Simulation summary

Crystal & Symmetry & System & Theory & Remark & Result \\
\hline
wurtzite GaN & P63mc & Fe on Ga's site next to Si on Ga's site, charge 0, C1 symmetry, local vibrational mode: the 7th highest of 8, in a phonon gap & r²SCAN & - & kinetic energy distribution (KED) fraction for the Si atom in the defect 0.42; fraction of the mode's kinetic energy on an N atom 1.79 Å from the defect's Si (largest fraction among 3 such atoms) 0.12; proportion of the vibrational mode's kinetic energy carried by an N neighbour 1.79 Å away from the Si of the defect (2nd greatest share of 3 such neighbours) 0.08; kinetic energy distribution (KED) fraction for the 3rd most contributing of 3 N atoms located 1.79 Å from the defect Si 0.04; fraction of the mode's kinetic energy on one N atom 1.74 Å from the defect Si atom 0.04; angle of the mode eigenvector to the crystallographic c axis at the defect's silicon atom 24 degrees \\
wurtzite zinc oxide & - & chromium-on-zinc substitution, charge +1, spin 3/2, about Cs symmetry, nucleus: Zn with 4 O at 1.95 to 2.03 Å, 3.29 Å from the atom with the most spin, mean of 2 alike & r2SCAN on HSE06 geometries & - & quadrupole coupling constant of ⁶⁷Zn 10.6 MHz; N↑ − N↓ in the atom's Voronoi cell 0.006 electrons \\
I-transfer step from adsorbed SiI3CH3 to the Mo(110) surface, SiI3CH3* → SiI2CH3* + I* & - & - & RPBE//rev-vdW-DF2 & it probably has a faster way to split; no saddle, as the path falls straight to the products; a reactant or product has no intact minimum; further bonds break past the saddle & maximum energy along the proposed reaction path, relative to the gas-phase reactant 0.11 eV \\
substitutional Zr at a lattice site 4.5 Å below the stepped Rh(211) surface & - & - & BEEF-vdW on rescaled rev-vdW-DF2 geometries & the same calculation in rev-vdW-DF2 missed its lab check on pure metals & substitutional formation energy E_form (Zr supplied by solid zirconium, Rh removed to solid rhodium) -2.03 eV \\
Si(100)-(2×1), with one H on each dimer atom & - & etch step (*Si)2(*SiH)Si• + Br2(g) → (*Si)2(*SiH)SiBr + Br(g) (the dangling bond taking Br from Br2), 1.18 nm² cell & HSE06-D3(BJ)//r2SCAN+rVV10 & this method missed its lab check on barriers; its electronic state is in doubt; no saddle was found; semilocal DFT tends to lower or remove radicals' barriers & largest forward energy span between any two states of the reaction profile, including desorption 0.51 eV \\
rhombohedral barium titanate & R3m & manganese-on-barium substitution & DD-RSH-CAM & this charge state isn't settled & shortest Mn–O bond length, q = -1 2.15 angstrom; Mn off-site displacement, q = -1 0.90 angstrom \\
bixbyite indium oxide & - & ruthenium-on-indium substitution, indium site with S6 site symmetry, charge +2, 3 unpaired electrons, no scattering by free carriers, 1e20 defects per cm³ & r2SCAN + T-matrix and Boltzmann transport & this method missed its lab check on dopants that give free carriers; the defect's scattering is probably a little low; leaves out scattering by the defect's spin or reorientation; the change in the bonds probably reaches beyond the atoms calculated & mean phonon scattering rate at 0.5 THz due solely to defect-induced IFC changes 0.016 ns⁻¹; mean phonon scattering rate at 1 THz due solely to defect-induced IFC changes 0.24 ns⁻¹; mean phonon scattering rate at 1.5 THz due solely to defect-induced IFC changes 1.3 ns⁻¹; mean phonon scattering rate at 2 THz due solely to defect-induced IFC changes 5.3 ns⁻¹; mean phonon scattering rate at 3 THz due solely to defect-induced IFC changes 39 ns⁻¹; mean phonon scattering rate at 4 THz due solely to defect-induced IFC changes 65 ns⁻¹ \\
MoSi2 & I4/mmm & Cr on Mo's site & PBEsol on r2SCAN geometries & not checked against measurements; may not be converged with the cell's size & Cr impurity formation energy, referenced to bulk Cr and bulk Mo 0.63 eV \\